Simulation summary

Crystal, Symmetry, Functional, Remark, Net moment [μB per atom]
ZnCoTiSb2, #11, r2SCAN+rVV10, the magnetic order is undecided, 0.15
Sn2InCuSiN4, #160, r2SCAN+rVV10, -, 0.00
Al3MoO6, R-3, DFT (r2SCAN), -, 0.00
AlBO3, #164, DFT (r2SCAN), -, 0.00
TaCuBa2Te5, #14, DFT (r2SCAN), -, 0.00
CrSi2, I4/mmm, DFT (PBEsol), -, 0.00
Sn5Ge4, #166, DFT (r2SCAN), -, 0.00
OsFeO4, #113, r2SCAN+U, -, 0.00
Y2SrTe4, #62, r2SCAN+rVV10, -, 0.00
Fe2Mn2Ho2Si2CN, #12, DFT (r2SCAN), 4f moments left out, 0.00
PaAg2Cs2Te4, #21, r2SCAN+rVV10, the magnetic order is undecided, 0.00
V5Mn6Mg9O20, #119, r2SCAN+U, -, 0.38